1. Pd<sub>6</sub>AlSn intermetallic (Amm2): HSE06 computed band gap E<sub>g</sub> 0.0 eV